monoclinic LuNbO₄ (space group P2/c); DFT (r2SCAN); average electron effective mass: 3.00 m₀
DyFe2SiC (space group Cmcm); DFT (r2SCAN); C44: 64.4 GPa; C55: 126 GPa; C66: 84.8 GPa
YMgPd4Ga2 (space group P4/mmm); DFT (r2SCAN); wavelength at the reflectance minimum: 390 nm; reflectance at the local minimum of the reflection spectrum: 36 %
tetragonal Sr₂MnTiO₆ (space group P4/mmm); r2SCAN+U; first-neighbor distance r(Mn–O): 1.88 Å; first-neighbor distance r(Ti–O): 1.93 Å; first-neighbor distance r(Sr–O): 2.69 Å
BaSr2SnN (space group P4/mmm); r2SCAN+rVV10; real part of the dielectric constant at a wavelength of 633 nm: 7.4; imaginary relative permittivity (2nk) at 633 nm: 3.2
Sr2CoInO5 (space group Cmc21); r2SCAN+U; band gap pressure coefficient: -6.8 meV/GPa; calculated band gap volume deformation potential: 0.59 eV; calculated derivative of the smallest direct gap with respect to ln V: 0.26 eV; logarithmic derivative of the magnetic moment with respect to volume: 0.06; bulk modulus (K): 87.8 GPa
triclinic Ca₂NiSbO₆ (space group P1̄), antimony-121 Mössbauer spectra; DFT (r2SCAN); average isomer shift relative to InSb: 7.85 mm/s
tetragonal Cs₂CoI₅ (space group I4mm); r2SCAN+U+rVV10; E_form: -0.95 eV per atom